DFT results

According to DFT-r2SCAN, LaRh₃Pd₂ (No. 191) has an electrons per atom (filled shells, Pd 4d) of 9.2 and a band centre from the Fermi level (filled shells, Pd 4d) of -3.17 eV.